Calculated properties

1. Ba₄O₃F₂ in C2/m: r2SCAN density 5.00 g/cm³, energy above competing phases 60 meV/atom, cohesive energy 5.22 eV/atom
2. Tl₂TeBr₂Cl₄ in I4/m: derived from G₀W₀@HSE06 widening of HSE06's gap by G0W0 0.87 eV
3. lithium rhenium oxide LiReO₄ in Cmcm: r²SCAN+rVV10 density 5.57 g/cm³, energy above competing phases -135 meV/atom, cohesive energy 5.50 eV/atom; vs observed: LiReO4 (phase not stated): density = 4.61 g/cm³
4. CoWO4·H2O in P-1: r²SCAN+U volume 12 Å³ per atom
5. Cu₅Fe₃Se₆Cl₂ in I4̄3m: r2SCAN volume 21 Å³ per atom
6. monoclinic double perovskite Sr₂CrSbO₆ in C2/m: r2SCAN formation energy -2.6 eV per atom
7. Ba₂CuO₂Br in R3̄m: r2SCAN density 4.77 g/cm³, energy above competing phases -33 meV/atom, cohesive energy 4.76 eV/atom
8. potassium calcium fluoride KCaF₃ in R3c: r²SCAN0 volume 17 Å³ per atom